DFT results

At the SevenNet-0 (machine-learned potential) level, Sc₂Rh₄Pt₂B [No. 139] shows a lowest optical phonon at the zone centre (negative if imaginary) of 54.43 cm⁻¹.
According to DFT (PBEsol), La₃Pt₂CuIn₃ [No. 189] has a lowest optical phonon at the zone centre (negative if imaginary) of 72.08 cm⁻¹.
At the PET-MAD-S 1.6 (machine-learned potential) level, Zr₄TaN₄ [No. 87] shows a lowest optical phonon at the zone centre (negative if imaginary) of 122.6 cm⁻¹.
At the SevenNet-0 (machine-learned potential) level, BaCoSi₂ [No. 59] shows a lowest optical phonon at the zone centre (negative if imaginary) of 59.98 cm⁻¹.
According to PET-OMAD-S (machine-learned potential), Ti₄CP₂N [No. 164] has a lowest optical phonon at the zone centre (negative if imaginary) of 165.0 cm⁻¹.
According to MACE-MPA-0 (machine-learned potential), IrCo8 [I4/mmm] has a lowest optical phonon at the zone centre (negative if imaginary) of 121.2 cm⁻¹.
At the DFT (PBEsol) level, HfPt₃Pd₄ [No. 71] shows a lowest optical phonon at the zone centre (negative if imaginary) of 94.01 cm⁻¹.
According to MACE-MPA-0 (machine-learned potential), VW₄Si₃ [No. 140] has a lowest optical phonon at the zone centre (negative if imaginary) of 74.01 cm⁻¹.
According to DFT (PBEsol), CoPdAu₂Sn₄ [No. 12] has a lowest optical phonon at the zone centre (negative if imaginary) of 52.97 cm⁻¹.
At the DFT (PBEsol) level, Zr8N3O2 [C2/m] shows a lowest optical phonon at the zone centre (negative if imaginary) of 125.3 cm⁻¹.
According to DFT (PBEsol), YZrCo₂ [No. 123] has a lowest optical phonon at the zone centre (negative if imaginary) of 88.89 cm⁻¹.
At the DFT (PBEsol) level, Pb₃Sn₂STe₄ [No. 160] shows a lowest optical phonon at the zone centre (negative if imaginary) of 25.38 cm⁻¹.
According to DFT (PBEsol), Ni₅Sn [No. 65] has a lowest optical phonon at the zone centre (negative if imaginary) of 138.9 cm⁻¹.
According to SevenNet-0 (machine-learned potential), Ag₄TeO₅ [No. 87] has a lowest optical phonon at the zone centre (negative if imaginary) of 57.76 cm⁻¹.
At the DFT (PBEsol) level, In₂Ga₃Sb₅ [No. 119] shows a lowest optical phonon at the zone centre (negative if imaginary) of 32.86 cm⁻¹.
According to MACE-MPA-0 (machine-learned potential), Sc₆Ru₅Co [No. 71] has a lowest optical phonon at the zone centre (negative if imaginary) of 108.3 cm⁻¹.